Calculations on the point defect Zr_{C} in 4H-SiC (4H polytype, quasi-cubic (k) C site, charge +1, 1 unpaired electron, Zr relaxed off the site, no free-carrier scattering, 1e20 defects/cm³, 300 K, relaxation-time approximation) with HSE06 (partly with r²SCAN force constants) + T-matrix and Boltzmann transport (remark: the same calculation in r2SCAN missed its lab check on dopants that give free carriers; the defect's scattering is probably a little low; leaves out scattering by the defect's spin or reorientation; from a small supercell, whose images affect the defect strongly) yield a frequency up to which the spectral thermal conductivity integrates to 50% of κ_lat of 2.1 THz and a phonon MFP Λ at κ_cum/κL = 50% of 2400 nm.